We ran HSEsol+SOC on a sheet of Y2CBr2 [R-3m] (1 layer) and found that its conduction band minimum below the vacuum level is 4.65 eV.

We ran r2SCAN on a neutral ruthenium vacancy (V_Ru) in Sr₂RuRhGe₂ [P-4m2] (supercell of 24 atoms) and found that its average DOS within approximately ±0.4 eV of the Fermi level is 0.540 states/eV per atom.

We ran r2SCAN on a (110) slab of Sc₄Ni₂GaGe₄ [C2/m] (11.4 Å slab) and found that its γ_surf is 1.76 J m-2.

When Ta₂MoCrN₄ [P-6m2] is calculated with r2SCAN, the average DOS within approximately ±0.4 eV of the Fermi level is 0.456 states/eV per atom.

We ran MVS on a neutral Ta vacancy (site 3 of 3) in ZrTa5C6 [P2/m] (24-atom cell) and found that its average DOS within approximately ±0.4 eV of the Fermi level is 0.223 states/eV per atom.

We ran r2SCAN on a beryllium-for-germanium substitution (Be_Ge) in Zr₃GeO₈ [I-42m] (1-in-4 replacement) and found that its calculated width of the largest electronic gap close to E_F is 3.178 eV and its calculated energy gap between occupied and unoccupied states is 0.114 eV.

When a (001) slab of Co₆Cu [C2/m] (22.0 Å slab) is calculated with PBEsol, the average DOS within approximately ±0.2 eV of the Fermi level is 1.029 states/eV per atom, the spin polarisation of the electronic states near the Fermi level is -69.67 % and the largest local spin magnetic moment μ_spin is 1.842 Bohr magnetons.

When a (101) slab of ZrTaC₂ [P4/nmm] (9.1 Å slab) is calculated with LDA (remark: doubtful: it includes the strain energy of another functional's geometry), the γ_surf is 4.05 J m-2.

We ran PBEsol on a neutral O vacancy (6-fold site) in Ca6GeO8 [Fm-3m] (30-atom cell, from the pure elements) and found that its formation energy E_f is 7.01 eV.

When Pt₃SSe₂Te₃ [Cm] is calculated with r²SCAN+rVV10, the average DOS within approximately ±0.4 eV of the Fermi level is 0.279 states/eV per atom.

We ran r2SCAN on Ti₂CoCu [P4mm] and found that its mean atomic volume is 13.8 Å³/atom.

When a (11-20) slab of ordered Ta₀.₅Nb₀.₅C [R3m] (7.7 Å slab) is calculated with HSE12s+SOC, the average DOS within approximately ±0.2 eV of the Fermi level is 0.321 states/eV per atom.

We ran HSE06 on ordered Mg₀.₂₅Zn₀.₇₅S [Cm] and found that its a-axis lattice constant is 14.34 Å, its b lattice parameter is 3.879 Å, its unit cell dimension c is 6.723 Å, its theoretical density is 3.505 g cm⁻³, its average nearest-neighbor distance is 2.360 Å and its lattice angle β of the conventional cell is 117.9 deg.

We ran r2SCAN on an iron-for-titanium substitution (Fe_Ti) in Sn₂TiO₄ [P4₂/mbc] (1-in-4 replacement) (remark: doubtful: the moment doesn't fit the electron count, so bands are partly filled on this k-mesh) and found that its net spin magnetic moment per cell is 4.585 Bohr magnetons and its largest local spin magnetic moment μ_spin is 4.012 Bohr magnetons.

When an iridium-for-platinum substitution (Ir_Pt) in PtTe [R-3m] (1-in-14 replacement) is calculated with HSE06 (remark: doubtful: it includes the strain energy of another functional's geometry), the substitutional energy is 0.88 eV.

When a (100) slab of Hf₃Si [I4/mmm] (8.2 Å slab) is calculated with r2SCAN, the average nearest-neighbor distance is 2.869 Å, the height difference between the highest and lowest nuclei in the film is 6.272 Å and the minimum interatomic distance is 2.804 Å.

When the (010) surface of YO2 [C2/m] (5.6 Å film) is calculated with HSE06, the conduction band minimum below the vacuum level is 1.15 eV.

When a (11-20) slab of KCrOsO₆ [P312] (10.2 Å slab) is calculated with HSEsol (remark: not the ground state), the calculated E_gap is 0.52 eV.

When a (100) slab of Cs₂SnBr₄I₂ [I4/mmm] (11.9 Å slab) is calculated with r2SCAN, the γ_surf is 0.10 J m-2.

When a neutral copper vacancy (V_Cu) (site 2 of 3) in Ag₄Cu₃ [I4mm] (35-atom host supercell, Ag-rich regime) is calculated with PBEsol, the formation energy E_f is 0.78 eV.

We ran PBEsol on the (10-10) surface of Ag5Se [P-62m] (13.1 Å film) and found that its vacuum work function is 4.98 eV.

We ran HSE06 on a neutral silicon vacancy (Vac_Si) (site 2 of 3) in Ti₂VSi₃ [Amm2] (36-atom supercell, referenced to the pure elements) (remark: doubtful: it includes the strain energy of another functional's geometry) and found that its formation energy E_f is 2.22 eV.

We ran LDA on Ni₄MnFe₃ [I4/mmm] (remark: doubtful: the cell and its end members may not have kept one structure) and found that its mixing energy relative to NiFe and NiMn in the P4/mmm structure is -17.62 meV/atom.

When a neutral copper vacancy (V_Cu) in Mg₃AgCu₂ [P4/mmm] (24-atom supercell, referenced to the pure elements) is calculated with PBEsol, the formation energy E_f is 0.50 eV.